Computed values

When a neutral Li vacancy in Fr2LiInCl6 (Fm-3m) (40-atom cell) is calculated with HLE17, the largest spin moment on one atom is 0.047 μB.

When hexagonal Sr3FeN3 (P6_3/m) is calculated with HSEsol, the largest spin moment on one atom is 2.033 μB.

When the (100) surface plane of monoclinic SrCuNiF6 (C2) (8.1 Å thick) is calculated with DFT-HSE06, the largest spin moment on one atom is 1.789 μB.

We ran DFT-r2SCAN on the (100) surface plane of tetragonal Cs4RhO4 (I4/m) (12.9 Å thick) (remark: not the ground state) and found that its largest spin moment on one atom is 1.474 μB.

When Rb3IrO4 (I4/mmm) is calculated with TM, the largest spin moment on one atom is 0.962 μB.

When the (100) surface plane of tetragonal Cs2VF4 (I4/mmm) (10.6 Å thick) is calculated with DFT-r2SCAN (remark: not the ground state), the largest spin moment on one atom is 2.425 μB.

We ran DFT-HSE06 on chromium on the tantalum site (site 1 of 2) in 6R-TaSe2 (sublattice concentration 1/8) and found that its largest spin moment on one atom is 3.045 μB.

When Ac2MnNiO6 (C2/m) is calculated with r2SCAN+rVV10, the largest spin moment on one atom is 2.782 μB.

We ran r2SCAN+rVV10 on rhombohedral Mg2FeTaO6 (R3) (remark: not the ground state) and found that its largest spin moment on one atom is 3.996 μB.

When V substituting for Sn in 2H-SnS2 (P-3m1) (1 in 9) is calculated with r2SCAN+rVV10, the largest spin moment on one atom is 1.185 μB.

We ran DFT-HSE06 on rhombohedral KGdS2 (R-3m) and found that its largest spin moment on one atom is 6.863 μB.

We ran DFT-HSE06 on the (11-20) surface plane of rhombohedral BaCoF6 (R-3m) (7.3 Å thick) and found that its largest spin moment on one atom is 3.576 μB.

When Cs2UBr6 (Fm-3m) is calculated with DFT-r2SCAN, the largest spin moment on one atom is 2.136 μB.

When orthorhombic PuI3 (Cmcm) is calculated with LDA+U, the largest spin moment on one atom is 4.897 μB.

We ran GAM on tetragonal Ti2VO6 (P4_2/mnm) and found that its largest spin moment on one atom is 0.968 μB.

We ran DFT-HSE06 on the (100) surface of IrCo5Ni (I4mm) (3.8 Å film) and found that its largest spin moment on one atom is 2.233 μB.